Simulation summary

DFT (LDA) predicts that the (101) facet of Ta₂Ru [P4/mmm, tetragonal] (12.1 Å thick film) has a density of states within about 0.2 eV of the Fermi level of 0.989 states/eV per atom.